Simulation summary

1. antipolar Pbca Hf0.5Zr0.5O2 co-doped with 12.5% Ta on the cation sublattice and 6.25% N on the anion sublattice, zero pressure, one Hf14Zr14Ta4O60N4 SQS: r²SCAN+rVV10 effective CN of Ta 6.8, mean bond distance of Ta to its bonded neighbours 2.076 Å, effective CN of Hf 6.8, mean bond distance of Hf to its bonded neighbours 2.135 Å, effective CN of Zr 6.8, mean bond distance of Zr to its bonded neighbours 2.150 Å
2. single Au self-adatom on Au(111) under 3% biaxial tension: r²SCAN+rVV10 (remark: not checked against measurements) E_a for hopping along the fast-diffusion direction 0.174 eV
3. bixbyite-structured Y2O3 (111) surface without adsorbates, etch step Br2(g) → Br (on 1 O) + Br (on 3 Y) (Br2 breaking its Br-Br bond), cell area 1.94 nm²: rev-vdW-DF2//r²SCAN+rVV10 (remark: not checked against measurements) energy of reaction (infinitely separated reactants to product) -1.84 eV
4. reaction ScCp2Cl* + Si* → ScCp2* + SiCl* on Sc/Si-terminated ScSi(010) (axes c < a < b): RPBE//rev-vdW-DF2 (remark: no saddle, and the path may rise further) barrier along the proposed path, relative to the separately adsorbed reactants 2.49 eV
5. CdF2 (111), ligand transfer F* + AlCl(CH3)2 → Cl* + AlF(CH3)2, which hands Cl to a top Cd atom (originally bonded to 7 F), 1.50 nm² supercell: HSE06-D3(BJ)//r²SCAN+rVV10 (remark: not checked against measurements) energy of adsorption before the reaction step (negative if bound) -2.06 eV, ΔE (separated reactants → separated products) -1.06 eV
6. wurtzite AlN, B–N complex (B_Al–N_i), charge +3, Cs symmetry, atom: the defect's B, with 3 N as neighbours: r²SCAN (remark: the structure may be metastable in r2SCAN) ω_E (stiffest axis, all other atoms clamped) 1002 cm^-1, Einstein wavenumber along the intermediate principal axis (all other atoms fixed) 974 cm^-1, Einstein wavenumber along the softest principal axis (all other atoms fixed) 633 cm^-1
7. α-cristobalite SiO2(101) with a single-silanol density of 4.9 nm⁻², reaction O-H* + Al(OiPr)3 → O-Al(OiPr)2* + iPrOH (first ligand exchange), cell area 1.63 nm²: HSE06-D3(BJ)//r²SCAN+rVV10 calculated electronic gap of the thin slab model with its surface states prior to the reaction step 7.75 eV, position of the slab's highest filled level on the vacuum scale prior to the reaction step -9.19 eV, lowest unoccupied energy level of the starting slab with respect to vacuum -1.44 eV, calculated transition-state bandgap of the thin slab with surface states included 6.24 eV, calculated HOMO–LUMO gap of the thin slab after reaction (including surface states, any gaseous by-product removed) 6.37 eV, vacuum-aligned highest occupied eigenvalue of the slab in the final state without any gas-phase product -7.49 eV
8. N2O* → N2* + O* on Rh(111) at an hfac precoverage of 1.3 nm⁻², 1.57 nm² cell, hfac: hexafluoroacetylacetonate: rev-vdW-DF2 (remark: not checked against measurements) ΔE_r (each adsorbed species calculated separately) -2.65 eV
9. antipolar Pbca-HfO2 with 12.5% of the host cations replaced by cerium, coherent with the (111) plane of the polar phase at -2% biaxial strain, in its own most stable orientation, one SQS supercell (Hf28Ce4O64): LDA (remark: not checked against measurements) energy referenced to the polar Pca21 film -12.5 meV per formula unit
10. SiO2 on Si(110), O atom (bonded to 2 Si at 1.62 Å with an angle of 127°; 2.2 Å from the defect's centre; 5.3 Å into the amorphous SiO2 from the interface) at a Si dangling bond (backed by three O) with added Cl (charge 0; 4.6 Å into the amorphous SiO2 from the interface) in a stack: PBEsol ΔSCF on HSE06 geometries (remark: atoms' shifts narrowly missed their lab check; one small model of the interface) ΔE_B(O 1s) referenced to the average line position inside the a-SiO2 layer without the defect 0.00 eV, initial-state O 1s CLS vs. the mean line of the defect-free a-SiO2 interior 0.07 eV, core-hole relaxation contribution to the O 1s chemical shift vs. the defect-free a-SiO2 interior average -0.07 eV
11. CH3NC(CH2)NCH2 adsorbed on Al/Cu-terminated θ-CuAl2(101): RPBE//rev-vdW-DF2 (remark: the same calculation in rev-vdW-DF2 missed its lab check) formation energy taking CH4(g), NH3(g) and H2(g) as reference states 6.13 eV
12. H-terminated diamond(111), reaction NH2(g) + H* → NH3(g) (abstraction by a radical) at a surface C atom, 0.88 nm² supercell: transition-state theory on RPBE//r²SCAN+rVV10 (remark: r2SCAN+rVV10 missed its lab check on barriers) log10 of the rate in s⁻¹ per unoccupied site for gas-phase reactant at 1 Torr crossing the barrier at 700 °C 2.9, log10 of the rate in s⁻¹ per unoccupied site for gas-phase reactant at 1 Torr crossing the barrier at 900 °C 3.2, log10 of the rate in s⁻¹ per unoccupied site for gas-phase reactant at 1 Torr crossing the barrier at 1100 °C 3.4
13. Ta4N5 [I4/m], V on Ta's site: PBEsol on r²SCAN geometries (remark: not checked against measurements) solution energy of V relative to bulk V and bulk Ta 0.41 eV
14. theta-Al2O3 [C2/m], Sc migration by the vacancy mechanism, path: the lowest for long-range travel along one line, on Al's site, paired with a vacancy of Al, charge -3: r²SCAN (remark: a rival form or path lies close; not checked against measurements) lowest eigenvalue of the saddle-point elastic dipole tensor relative to the orientation-averaged ground state (positive for lattice expansion) -13.8 eV, intermediate principal value of the saddle-point elastic dipole tensor relative to the orientation-averaged ground state (positive = expansive) 8.2 eV, largest principal value of the saddle-point elastic dipole tensor relative to the orientationally averaged ground-state dipole tensor (positive for lattice expansion) 10.2 eV
15. MgZn3Se4 [P-43m], Br on Se's site, an ordered alloy, in the growth that favours it most, with chemical potentials relative to the elements of -1.95 eV for Br and -1.7 eV for Se: r²SCAN with HSE06 band edges (remark: not checked against measurements) formation energy (charge +1, Fermi level at VBM) -0.98 eV, midgap formation energy 0.34 eV
16. Cu diffusion along the Σ13 (31-40)[0001] symmetric tilt grain boundary in hcp Ru: r²SCAN (remark: this method missed its lab check) Q ∥ [0001] (incl. any defect formation) 2.78 eV, Q ∥ [5-720] (incl. any defect formation) 2.94 eV, activation energy in the easiest direction minus the bulk value -1.96 eV, activation energy in the easiest direction minus the bulk value, plus the segregation energy -2.68 eV